Q: What does optB88-vdW on rev-vdW-DF2 geometries give for an ordered monolayer of the sulfonic acid C6H6O3S (R-SO3H → RSO3* + ½ H2, R = phenyl) on clean tungsten (110) surface (surface density 4.72 molecules per nm², 2 in each cell) (remark: not checked against measurements; noisy by about 0.05 eV)?
A: The substrate work function before coating is 5.05 eV.

Task: estimate the optB88-vdW on rev-vdW-DF2 geometries result for an ordered monolayer of the thiol C12H23F3S (R-SH → RS* + ½ H2, R = 12,12,12-trifluorododecyl) on bare Cu(111) (3.04 molecules per nm², 1 per cell) (remark: not checked against measurements; noisy by about 0.05 eV).
Answer: substrate work function before coating 5.06 eV

Q: What does r²SCAN+rVV10 on rev-vdW-DF2 geometries give for an ordered monolayer of the thiol C8H18S (R-SH → RS* + ½ H2, R = octyl) on clean silver (111) surface (surface density 4.63 molecules per nm², 1 in each cell) (remark: not checked against measurements)?
A: The substrate work function before coating is 4.53 eV.

Task: estimate the optB88-vdW on rev-vdW-DF2 geometries result for an ordered monolayer of the carboxylic acid C7H6O2 (R-COOH → RCOO* + ½ H2, R = phenyl) on bare Ru(0001) (3.17 molecules per nm², 1 per cell) (remark: not checked against measurements; noisy by about 0.05 eV).
Answer: substrate work function before coating 5.32 eV

Task: estimate the rev-vdW-DF2 result for an ordered monolayer of the carboxylic acid C12H24O2 (R-COOH → RCOO* + ½ H2, R = undecyl) on clean molybdenum (110) surface (surface density 4.09 molecules per nm², 2 in each cell) (remark: not checked against measurements).
Answer: substrate work function before coating 4.84 eV

Task: estimate the rev-vdW-DF2 result for an ordered monolayer of the thiol C7H8S (R-SH → RS* + ½ H2, R = benzyl) on clean gold (111) surface (surface density 3.92 molecules per nm², 2 in each cell) (remark: not checked against measurements; without the herringbone reconstruction).
Answer: substrate work function before coating 5.49 eV